First-principles data

According to MACE-MPA-0 (machine-learned potential), Ag2AuSn (Fm-3m) has a lowest optical phonon at the zone centre (negative if imaginary) of 72.00 cm⁻¹.